formula  symmetry  case  functional  remark  electron work function [eV]
Hf$_2$FeCu(110)  P4/mmm  4.4 Å film  HSE12  doubtful  3.78
Zr2TaTe6  C2/m  sheet, 2 layers  DFT-LDA  -  4.84
GdCu  -  (110) film, about 12 Å thick  HSE  -  3.11
CaHfN$_2$(10$\bar{1}$0)  R$\bar{3}$m  9.4 Å film  r²SCAN  -  3.86